corundum (aluminum(III) oxide), carbon-carbon pair (C(O)–C(Al)), charge +3, C1 symmetry, local vibrational mode: the highest of 4, shared by the defect's C and C / HSE06 at r2SCAN's lattice (remark: its lab check passed, but had no case like this; the structure may be metastable in r2SCAN) / harmonic wavenumber ν̃ 1336 cm^-1
NH2/NH-terminated β-Si3N4(0001) (6.0 NH2 nm⁻², 6.0 NH nm⁻²), band of the bend of NH bonded to Mo and N (the lower in wavenumber of 2 such; one mode per cell) at the reacting site after the step N-MoF5* + N2H4 → N-MoF4(NHNH2)* + HF (earlier: MoF6 binds at N-H and loses F as HF; one surface proton had also moved), 1.5 nm² cell / rev-vdW-DF2 (remark: such values missed their lab check in r2SCAN+rVV10; the product may have lower forms; less sure, as it couples to atoms that were held) / band position (harmonic approximation) 667 cm^-1
alpha-quartz silicon(IV) oxide [P3221, #154], magnesium-carbon pair (Mg(Si)–C(Si)), charge -2, C1 symmetry, local vibrational mode: the highest of 4, mainly a stretch of O-C / PBEsol at r2SCAN's lattice (remark: its lab check passed, but had no case like this) / harmonic wavenumber ν̃ 1381 cm^-1
ferroelectric orthorhombic hafnium(IV) oxide, oxygen-hydrogen pair (O(i)–H(i)), charge +1, at a 3-fold site of O, C1 symmetry, local vibrational mode: the 3rd highest of 4, a bend or wag of H across its bond to O / DFT-r2SCAN (remark: the structure may be metastable in r2SCAN) / harmonic wavenumber ν̃ 964 cm^-1 / harmonic LVM frequency with one ¹⁶O located 0.97 Å from the defect H replaced by ¹⁸O 961 cm^-1
H-terminated diamond(111) (one H per surface C atom), band of the C-H stretch of CH bonded to three C (3 modes per cell) at the reacting site after the step C-H* + SiMe3(NMe2) → C-SiMe3* + HNMe2, 0.9 nm² cell / rev-vdW-DF2 (remark: the product may have lower forms) / intensity-weighted mean harmonic frequency 3046 cm^-1
NH2/H-terminated Si(100)-(2×1) (one of each per dimer, all NH2 on the same side of the dimer row), band of the Si-N stretch of NH2 bonded to Si (mixed with the motion of the slab's own bonds; 2 modes per cell) at the reacting site before the step N-H* + HfCl4 → N-HfCl3* + HCl, 1.2 nm² cell / rev-vdW-DF2 / intensity-weighted mean harmonic frequency 782 cm^-1
gaseous TaO2F⁺, doublet, cation of: fluorodioxotantalum / ωB97X-D3(BJ) / harmonic normal-mode frequency no. 1 of 6 counted from the lowest 190 cm^-1 / harmonic normal-mode frequency no. 2 of 6 counted from the lowest 220 cm^-1 / harmonic normal-mode frequency no. 3 of 6 counted from the lowest 252 cm^-1 / harmonic normal-mode frequency no. 4 of 6 counted from the lowest 596 cm^-1 / harmonic normal-mode frequency no. 5 of 6 counted from the lowest 754 cm^-1 / harmonic normal-mode frequency no. 6 of 6 counted from the lowest 1033 cm^-1
4H-carborundum, hydrogen-carbon pair (H(i)–C(i)), 4H polytype, charge +1, Cs symmetry, local vibrational mode: the 3rd highest of 6, a bend or wag of H across its bond to C / DFT-r2SCAN / harmonic wavenumber ν̃ 1465 cm^-1 / ω_harm (¹²C → ¹³C at the defect's C) 1457 cm^-1 / harmonic LVM frequency ω with ¹³C instead of ¹²C at one neighbour 1.34 Å from the defect C atom 1462 cm^-1
gaseous ZrBr2, name: zirconium dibromide / ωB97X-D3(BJ) / harmonic normal-mode frequency no. 1 of 3 counted from the lowest 33 cm^-1 / harmonic normal-mode frequency no. 2 of 3 counted from the lowest 236 cm^-1 / harmonic normal-mode frequency no. 3 of 3 counted from the lowest 323 cm^-1
gaseous InHCl⁻, singlet, anion of: chlorohydridoindium / ωB97X-D3(BJ) / harmonic normal-mode frequency no. 1 of 3 counted from the lowest 227 cm^-1 / harmonic normal-mode frequency no. 2 of 3 counted from the lowest 496 cm^-1 / harmonic normal-mode frequency no. 3 of 3 counted from the lowest 1272 cm^-1
NH2/H-terminated AlN(10-10) (one NH2 on each surface Al, one H on each surface N), band of the scissor of NH2 bonded to Al (2 modes per cell) at the reacting site before the step N-H* + SiMe3(NMe2) → N-SiMe3* + HNMe2, 0.9 nm² cell / rev-vdW-DF2 / intensity-weighted mean harmonic frequency 1523 cm^-1
gaseous MoH2⁺, sextet, rearranged, cation of: molybdenum dihydride / ωB97X-D3(BJ) / harmonic normal-mode frequency no. 1 of 3 counted from the lowest 905 cm^-1 / harmonic normal-mode frequency no. 2 of 3 counted from the lowest 936 cm^-1 / harmonic normal-mode frequency no. 3 of 3 counted from the lowest 4017 cm^-1
gaseous LaI3, name: lanthanum triiodide / ωB97X-D3(BJ) / harmonic normal-mode frequency no. 1 of 6 counted from the lowest 10 cm^-1 / harmonic normal-mode frequency no. 2 of 6 counted from the lowest 33 cm^-1 / harmonic normal-mode frequency no. 3 of 6 counted from the lowest 34 cm^-1 / harmonic normal-mode frequency no. 4 of 6 counted from the lowest 153 cm^-1 / harmonic normal-mode frequency no. 5 of 6 counted from the lowest 225 cm^-1 / harmonic normal-mode frequency no. 6 of 6 counted from the lowest 225 cm^-1
H-terminated Ge(100)-(2×1) (one H per dimer atom), band of the symmetric N-C stretch of CH3 bonded to N (mixed with the rock of CH3 bonded to N; 3 modes per cell) at the reacting site after the step Ge-H* + Hf(NMe2)4 → Ge-Hf(NMe2)3* + HNMe2, 1.3 nm² cell / r2SCAN+rVV10 (remark: the product may have lower forms) / intensity-weighted mean harmonic frequency 958 cm^-1 / vibrational wavenumber in the harmonic approximation with hydrogen exchanged for deuterium 830 cm^-1
clean Si0.5Ge0.5(001)-2×1, band of the symmetric Si-Cl stretch of Cl bonded to Si (mixed with the Si-Si stretch of SiH bonded to two Cl and Si; one mode per cell) at the reacting site after the step SiH2Cl2(g) → SiHCl2* + H* (at the two atoms of one dimer (bare Si and bare Si)), 2.5 nm² cell / rev-vdW-DF2 (remark: the product may have lower forms) / band position (harmonic approximation) 510 cm^-1
gaseous MnS2⁺, triplet, rearranged, cation of: manganese disulfide / ωB97X-D3(BJ) / harmonic normal-mode frequency no. 1 of 3 counted from the lowest 172 cm^-1 / harmonic normal-mode frequency no. 2 of 3 counted from the lowest 339 cm^-1 / harmonic normal-mode frequency no. 3 of 3 counted from the lowest 693 cm^-1
gaseous ScCl2Br⁺, doublet, cation of: bromodichloroscandium / ωB97X-D3(BJ) / harmonic normal-mode frequency no. 1 of 6 counted from the lowest 56 cm^-1 / harmonic normal-mode frequency no. 2 of 6 counted from the lowest 74 cm^-1 / harmonic normal-mode frequency no. 3 of 6 counted from the lowest 155 cm^-1 / harmonic normal-mode frequency no. 4 of 6 counted from the lowest 256 cm^-1 / harmonic normal-mode frequency no. 5 of 6 counted from the lowest 409 cm^-1 / harmonic normal-mode frequency no. 6 of 6 counted from the lowest 531 cm^-1
gaseous IrF2Cl, name: chlorodifluoroiridium / ωB97X-D3(BJ) / harmonic normal-mode frequency no. 1 of 6 counted from the lowest 138 cm^-1 / harmonic normal-mode frequency no. 2 of 6 counted from the lowest 198 cm^-1 / harmonic normal-mode frequency no. 3 of 6 counted from the lowest 203 cm^-1 / harmonic normal-mode frequency no. 4 of 6 counted from the lowest 423 cm^-1 / harmonic normal-mode frequency no. 5 of 6 counted from the lowest 701 cm^-1 / harmonic normal-mode frequency no. 6 of 6 counted from the lowest 702 cm^-1
gaseous AsO(OH)⁺, doublet, cation of: hydroxooxoarsenic / ωB97X-D3(BJ) / harmonic normal-mode frequency no. 1 of 6 counted from the lowest 241 cm^-1 / harmonic normal-mode frequency no. 2 of 6 counted from the lowest 518 cm^-1 / harmonic normal-mode frequency no. 3 of 6 counted from the lowest 740 cm^-1 / harmonic normal-mode frequency no. 4 of 6 counted from the lowest 835 cm^-1 / harmonic normal-mode frequency no. 5 of 6 counted from the lowest 907 cm^-1 / harmonic normal-mode frequency no. 6 of 6 counted from the lowest 3719 cm^-1
monoclinic zirconium(IV) oxide, hydrogen-tantalum pair (H(i)–Ta(Zr)), charge 0, C1 symmetry, local vibrational mode: the 3rd highest of 3 / DFT-r2SCAN / harmonic wavenumber ν̃ 1014 cm^-1 / harmonic vibrational wavenumber after ¹⁶O → ¹⁸O isotopic substitution of one O atom near the defect 1011 cm^-1
HfZrO4 [Pc], Al on Hf's site next to interstitial H, polar orthorhombic phase, Hf and Zr in alternate (001) planes, charge 0, C1 symmetry, local vibrational mode: the 2nd highest of 2, a bend or wag of H across its bond to O / PBEsol at r2SCAN's lattice / harmonic wavenumber ν̃ 1091 cm^-1
gaseous SnO2⁺, doublet, cation of: tin dioxide / ωB97X-D3(BJ) / harmonic normal-mode frequency no. 1 of 4 counted from the lowest 144 cm^-1 / harmonic normal-mode frequency no. 2 of 4 counted from the lowest 152 cm^-1 / harmonic normal-mode frequency no. 3 of 4 counted from the lowest 654 cm^-1 / harmonic normal-mode frequency no. 4 of 4 counted from the lowest 917 cm^-1
InGaZnO4 [P2/m], W on In's site next to interstitial O, Ga and Zn ordered in rows, charge +3, C1 symmetry, local vibrational mode: the only one found about its light atoms, mainly a stretch of O-O / PBEsol at r2SCAN's lattice (remark: its lab check passed, but had no case like this; further local modes may be missing) / harmonic wavenumber ν̃ 979 cm^-1
(111)-oriented bixbyite In2O3 with a hydroxylated surface (bridging OH: 3.4 nm⁻²), band of the rock of CH3 bonded to Si (mixed with the antisymmetric Si-C stretch of CH3 bonded to Si; the 3rd highest in wavenumber of 3 such; 3 modes per cell) at the reacting site after the step O-H* + SiMe3(NMe2) → O-SiMe3* + HNMe2, 1.8 nm² cell / rev-vdW-DF2 (remark: such values missed their lab check in r2SCAN+rVV10; the product may have lower forms) / intensity-weighted mean harmonic frequency 660 cm^-1